First-principles data

orthorhombic Ag₂SiS₃ (Cmc2₁) by LAK => hole effective mass (harmonic mean over directions) 0.918 m_e